First-principles data

[r2SCAN+rVV10] Rb3VOSe3 (Pnma): energy of formation = -1.57 eV per atom
[r²SCAN] YBiW2O9 (C2/c): net moment = 0.00 μB per atom
[r2SCAN+rVV10] Hg16Li4Mn2Se32Zn13 (Cmm2, no. 35): energy of formation = -0.54 eV per atom
[r²SCAN] BeCdTe2 (P-4m2, no. 115): volume = 28.5 Å³ per atom
[r²SCAN] I5SnY (C2/m, no. 12): shear modulus = 4 GPa, Young's modulus = 10 GPa
[HSE] beta-YF3-type F3Sm (remark: 4f levels left out): calculated band gap = 10.17 eV
[r²SCAN] MgO4W (C2/m, no. 12): electron self-trapping energy = 0.98 eV, depth of the self-trapped electron's level = 2.26 eV, depth of the level of an electron self-trapped on W = 2.26 eV
[r²SCAN] GeN4Si2 (R-3, no. 148): energy of formation = -0.91 eV per atom
[r²SCAN] MoO15TaTcW2 (P-1, no. 2): elongation of the equilibrium shape = 1.19, share of the equilibrium shape on its main form of face = 85 %
[the study of doping limits (r2SCAN, against HSE06's band edges)] Li4MgN2 (P63mc, no. 186): p-type doping limit above the valence-band top = 0.90 eV, n-type doping limit below the conduction-band bottom = 1.72 eV, lower doping limit = 0.90 eV
[HSE] Ac2GeMgO6 (R-3, no. 148): calculated band gap = 5.84 eV
[r²SCAN] Si7Tc4Ti4 (I4/mmm, no. 139): net moment = 0.00 μB per atom
[DD-r2SCANH] Be2C3Si2 (P-4m2, no. 115): excess of the least direct gap over the band gap by DD-r2SCANH = 0.03 eV
[r2SCAN+rVV10] PdS2 (Pbca, no. 61): shear modulus = 24 GPa, Young's modulus = 61 GPa
[r²SCAN] Ga2GePt3Si3 (Pmmn, no. 59): net moment = 0.00 μB per atom
[r2SCAN+rVV10] BaIr4Sb12 (Im-3), (310) surface: surface energy = 0.97 J/m²